Simulation summary

| Compound | Symmetry | Case | Method | Result |
|---|---|---|---|---|
| PbSeS | P4/nbm, No. 125 | 2/2 SL | HSE | calculated energy band gap 0.4 eV |
| Cd2Nb4TiZr | P-4m2, No. 115 | 1/1 SL | PBEsol+DMFT | calculated energy band gap 0.0 eV |
| CrNb5 | Cmmm, No. 65 | - | MACE-MPA-0 (machine-learned potential) | cell volume per atom 17 Å³ per atom |
| CsCl-type AlPd | - | - | r²SCAN | DOS near E_F (about ±0.4 eV) 0.302 states/eV per atom |
| SnPb2MgS4 | C2/m, No. 12 | - | HSE | formation energy -0.7 eV per atom |
| In3P2As | I-4m2, No. 119 | - | GFN1-xTB (tight binding) | stiffness matrix element C44 26.11 GPa; Poisson's ratio (Voigt–Reuss–Hill average) 0.349; H_V (empirical estimate) 3.149 GPa; longitudinal acoustic velocity (polycrystalline average) 4.278 km s⁻¹; transverse sound velocity v_t of the polycrystalline aggregate 2.058 km s⁻¹; Debye temperature derived from elastic moduli 229.5 K |
| Ir4NiCoSi4 | P-3m1, No. 164 | 2/2 SL | HSE | cell volume per atom 13 Å³ per atom |
| Nb2Mo2C3 | R-3m | 2 + 2 superlattice | r²SCAN | cell volume per atom 12 Å³ per atom |
| Ni2ZrSiGe | P4/mmm, No. 123 | 2/2 SL | r²SCAN | cell volume per atom 14 Å³ per atom |
| Pt3Ti2 | Cmcm, No. 63 | - | HSE | calculated energy band gap 0.0 eV |
| GaFeRuCr | F-43m, No. 216 | - | SevenNet-0 (machine-learned potential) | cell volume per atom 13 Å³ per atom |
| Cu5RhMoTa | Cm, No. 8 | 2/2 SL | HSE03 | DOS near E_F (about ±0.4 eV) 0.590 states/eV per atom |